At the RPBE level, Ag(111)-supported Bi4 cluster (unreacted with the surface) (remark: the same calculation in r2SCAN+rVV10 missed its lab check) shows an energy of the heaped or upright form relative to the flat-lying form of 0.91 eV.
According to rev-vdW-DF2, a cluster of 5 tin atoms on an octahedrally coordinated (1T) PtSe₂ monolayer (unreacted with the surface) (remark: the same calculation in r2SCAN+rVV10 missed its lab check) has an energy of the heaped or upright form relative to the flat-lying form of -0.22 eV.
At the PBEsol level, Bi3 cluster on freestanding monolayer MoS₂ with one in 16 top S atoms missing (unreacted with the surface) (remark: the same calculation in r2SCAN+rVV10 missed its lab check; the flat form isn't level) shows an energy of the heaped or upright form relative to the flat-lying form of -0.35 eV.
At the r2SCAN+rVV10 level, a 6-atom Ni cluster on β-Si3N4(10-10) with 4.5 NH2 and 4.5 NH per nm² (unreacted with the surface) (remark: this method missed its lab check; an atom lies within the surface; the flat form isn't level) shows an energy of the heaped or upright form relative to the flat-lying form of -1.09 eV.